Computed values

According to RPBE at r²SCAN's lattice, the Al_Ge–N_O center in rutile germanium(IV) oxide (space group No. 136) (charge +4, C1 symmetry, local vibrational mode: the 3rd highest of 4 found about its light atoms, mainly a stretch of O-Al) (remark: its lab check passed, but had no case like this; the defect has a further local mode, which wasn't calculated; further local modes may be missing) has a harmonic vibrational wavenumber of 931 cm⁻¹.
At the r²SCAN+rVV10 level, a ferroelectric Pca2_1 Hf0.5Zr0.5O2(001) film sandwiched between Ti-terminated TiN(111) electrodes under short-circuit conditions (8 cation planes thick, ordered alloy, rock-salt TiN strained to fit the film, abrupt single-domain model, polarization counted from cubic fluorite, with Nb in place of the metal of the electrode's first plane at its top interface, polarized toward the top interface, planes counted from the interface that the polarization points away from) (remark: not checked against measurements) shows an average Bader charge of the cations in cation plane 7 of 2.66 e and an average Bader charge of the cations in cation plane 8 of 2.16 e.